DFT results

At the DFT-HSE06 level, Ba2CrNbSO5 (space group I4mm) (remark: not the ground state) shows a volume per atom of 14.7 Å³/atom.
According to DFT-PBEsol, MgLu3O (space group Pmmm) has an enthalpy of formation of -1.12 eV atom⁻¹.
According to DFT-r2SCAN, tetragonal In2OTe2 (space group No. 109) has an enthalpy of formation of -0.61 eV atom⁻¹.
At the DFT-r2SCAN level, orthorhombic PtB2 (space group No. 59) shows a volume per atom of 10.0 Å³/atom.
At the rVV10 level, tetragonal Hf3Te2 (space group No. 139) shows a volume per atom of 25.6 Å³/atom.
At the DFT-r2SCAN level, CsCuS (space group Cmcm) shows an enthalpy of formation of -0.88 eV atom⁻¹.
At the SevenNet-0 (machine-learned potential) level, orthorhombic VRh2 (space group No. 63) shows a bulk modulus B of 245 GPa.
According to DFT-r2SCAN, orthorhombic MgGaAl (space group No. 74) has a mass density of 3.685 g/cc, a ⟨dNN⟩ of 2.814 Å, a cell length a of 5.379 Å, a b lattice parameter of 5.402 Å, a lattice parameter c of 7.506 Å and a mean Ga-site bond distance (CN = 6) of 2.684 Å.
According to DFT-r2SCAN, trigonal Ba2MgF6 (space group No. 164) has a conduction-band effective mass of 0.86 mₑ.
At the MS-B86bl level, cubic ZrGe (space group No. 225) shows an enthalpy of formation of -0.80 eV atom⁻¹.
At the r2SCAN+D3(BJ)-ATM level, cubic HgRh2O4 (space group No. 227) shows a volume per atom of 12.4 Å³/atom.
According to DFT (LDA), 1T-SiTe2 has a N(E) within ~0.2 eV of EF of 0.472 states/eV per atom and an average electron speed at the Fermi level of 5.794 10⁵ m/s.
At the DFT (LDA) level, tetragonal HfV3P2 (space group No. 107) shows a computed E_gap of 0.00 eV.
At the DFT-r2SCAN level, YScF6 (space group Fm-3m) shows an enthalpy of formation of -4.33 eV atom⁻¹.
At the DFT-HSE06 level, rhombohedral Ga6Si5 (space group No. 167) shows a bulk modulus B of 80 GPa.
At the rVV10 level, tetragonal Sr2MgLi (space group No. 99) shows a computed E_gap of 0.00 eV.
According to DFT-HSE06, orthorhombic Ag2GeS2Te (space group No. 36) has a lowest ω_opt(Γ) (< 0 if imaginary) of 29.56 cm-1.
At the PET-OMAD-S (machine-learned potential) level, trigonal MgZn3Se3Te (space group No. 156) (-1% biaxial strain in the (11-20) plane) shows a strain energy per atom of 1.389 meV atom⁻¹ and an avg. in-plane stress (+ = tension) of -0.889 GPa.
At the r2SCAN+D4 level, rhombohedral In4GaP3Sb2 (space group No. 160) (+1.6% biaxial strain in the (11-20) plane) shows a volume per atom of 28.5 Å³/atom.
According to DFT-HSE06, Mg3V2O8 (space group Cmce) (+1.5% biaxial strain in the (100) plane) has a computed E_gap of 4.92 eV. Experiment gives unstrained Mg3V2O8 (Cmce) an optical gap of 3.85 eV (fundamental absorption boundary, optical absorption).
At the HSE06+D3 level, monoclinic ordered BBr0.5I2.5 (space group No. 6) shows a computed direct band gap of 4.021 eV.
According to r2SCAN+D3(BJ), monoclinic Nb3SeTe8 (space group No. 12) (remark: without LO-TO splitting) has a highest optical phonon frequency at Γ of 241 cm-1.
According to r2SCAN+SOC, trigonal TaNb2N3 (space group No. 157) has an enthalpy of formation of -0.90 eV atom⁻¹.
At the DFT-r2SCAN level, Zr3InB (space group Pm-3m) (remark: doubtful: two programs disagree under PBEsol) shows an intrinsic resistivity at 300 K of 62.7 μΩ cm.